Computed values

one CH4 molecule on free-standing monolayer h-BN with a triangular nine-atom hole (six B and three N) whose 9 rim atoms each carry one H, at the transition state for passing through / r2SCAN+rVV10 / harmonic wavenumber of the guest with the sheet held still (7th highest mode): 1338 cm-1 / harmonic wavenumber of the guest with the sheet held still (8th highest mode): 1329 cm-1 / harmonic wavenumber of the guest with the sheet held still (9th highest mode): 1293 cm-1 / harmonic wavenumber of the guest with the sheet held still (10th highest mode): 441 cm-1 / harmonic wavenumber of the guest with the sheet held still (11th highest mode): 185 cm-1 / harmonic wavenumber of the guest with the sheet held still (12th highest mode): 155 cm-1